Computed values

r²SCAN gives the La2AlBr3(0001) surface [P-3m1] a work function φ of 3.49 eV. r²SCAN predicts that the Y2InN(021) surface [Cmcm] has a work function φ of 3.41 eV. r²SCAN gives the Hf3GeN(131) surface [Cmcm] a work function φ of 3.78 eV. r²SCAN gives the TaNbC2(10-12) surface [P63/mmc] a work function φ of 4.64 eV. r²SCAN predicts that the KBa2Bi2O7(100) surface [I4/mmm] has a work function φ of 3.62 eV. PBEsol predicts that the HfZn2Al(211) surface [P4/mmm] has a work function φ of 4.00 eV. PBEsol gives the Rb2Zn2P2Cl(001) surface [I4/mmm] a work function φ of 5.51 eV. r²SCAN predicts that the MnNiAs(210) surface [Pnma] has a work function φ of 4.44 eV.